Simulation summary

* tantalum monoarsenide in I41md, (0 0 1) surface: r²SCAN surface energy 2.32 J/m^2
* Na8As2Se in C2/m, (4 0 1) surface: r2SCAN+rVV10 surface energy 0.38 J/m^2
* NaBaAs in P-62m, (11-21) surface: r²SCAN (remark: may be polar) surface energy 0.59 J/m^2
* Zr2TiC2 in C2/m, (010) surface: r²SCAN surface energy 2.29 J/m^2
* ScNi4Au in F-43m, (1 1 1) surface: r²SCAN surface energy 1.99 J/m^2
* FeCo4Ga in P3m1, (11-20) surface: r²SCAN surface energy 2.17 J/m^2
* Zr5CdPb3 in P63/mcm, (0001) surface: r²SCAN surface energy 1.40 J/m^2
* Al2CS in I-42d, (1 0 1) surface: r2SCAN+rVV10 (remark: may be polar) surface energy 2.00 J/m^2
* Rb2Te2 in P-62m, (21-30) surface: r2SCAN+rVV10 (remark: may be polar) surface energy 0.28 J/m^2
* Ti2NbSi in P42/n, (2 1 0) surface: r²SCAN surface energy 2.29 J/m^2
* GaAl(PO4)2 in C2, (0 2 1) surface: r²SCAN (remark: may be polar) surface energy 1.31 J/m^2
* Fe7Ni3 in C2/m, (5 1 0) surface: r²SCAN surface energy 2.29 J/m^2
* Ca2VO3 in P-3m1, (10-12) surface: r²SCAN surface energy 0.92 J/m^2
* YNi4Ga6 in P-6m2, (10-10) surface, alternative termination, non-spin-polarized: r²SCAN surface energy 1.43 J/m^2
* calcite-type magnesium carbonate, (10-14) surface: r²SCAN surface energy 0.63 J/m^2
* ordered Mg0.5Zn0.5O in P3m1, (11-20) surface: r²SCAN surface energy 1.35 J/m^2